Simulation summary

r²SCAN+U gives rhombohedral Cd2MnO6W in R3, no. 146 a density of 7.42 g/cm³ and an energy above competing phases of 32 meV/atom.
DFT-r2SCAN predicts that rhombohedral Er2GeRh3 in R-3m, no. 166 has a volume of 17.3 Å³/atom.
DFT-r2SCAN gives tetragonal P2W3 in P-4m2, no. 115 a density of 13.78 g/cm³, an energy above competing phases of 227 meV/atom, a cohesive energy of 6.25 eV/atom and a states at Fermi level of 0.37 per eV per atom.
DFT-r2SCAN gives orthorhombic MgNi2P in Pnma, no. 62 a theoretical band gap of 0.00 eV.